Q: What does GLLB-SC give for an ultrathin sheet of trigonal Si$_3$H (P$\bar{3}$m1) (1 layer thick)?
A: The computed lowest direct band-gap energy E$_{dir}$ is 2.140 eV.